| Compound | Space group | Case | Theory | avg. 1NN radial relaxation around the defect (+ outward, − inward) [angstrom] | Maximum host-atom displacement Δr_max [angstrom] |
|---|---|---|---|---|---|
| La3Cu | No. 44 | V(Cu)^{×}, 36-atom supercell | DFT-PBEsol | -0.071 | 0.131 |
| ordered GaP0.5As0.5 | No. 26 | V(P)^{×} (site 1 of 2), 32-atom supercell | DFT (r2SCAN) | -0.146 | 0.741 |